{"compound": "Au3Cd3In4", "space_group": "Im-3m", "system": "no spin", "method": "DFT (r2SCAN)", "volume [Å³/atom]": 22.6}
{"compound": "HfZr2Si2", "space_group": "P4/mbm", "method": "DFT (r2SCAN)", "volume [Å³/atom]": 18.5}
{"compound": "Ge4Si5O18", "space_group": "C2", "method": "DFT (r2SCAN)", "volume [Å³/atom]": 13.0}
{"compound": "Sc3Ge6SbTe12", "space_group": "P-1", "method": "r2SCAN+rVV10", "volume [Å³/atom]": 29.1}
{"compound": "NaTaMoO6", "space_group": "Cc", "method": "hybrid DFT (HSE06)", "volume [Å³/atom]": 14.3}
{"compound": "B3S4Cl", "space_group": "Cmc21", "method": "DFT (r2SCAN)", "volume [Å³/atom]": 25.2}
{"compound": "In3Ga4Al5As12", "space_group": "I-4", "method": "DFT (r2SCAN)", "volume [Å³/atom]": 24.1}
{"compound": "ordered NaGa0.5Al0.5Te2", "space_group": "I-42m", "method": "r2SCAN+rVV10", "volume [Å³/atom]": 28.6}